Simulation summary

DFT-LDA gives tetragonal Pb2SeS in P4/mmm, tetragonal (remark: doubtful: the cell and its end members may not have kept one structure) a mixing enthalpy with respect to Fm-3m PbS and Fm-3m PbSe of 12.04 meV atom⁻¹.